Simulation summary

Y3Rh2In [P4/mmm], (110) surface, 7.2 Å film by r²SCAN -> surface energy per unit area 1.19 J/m²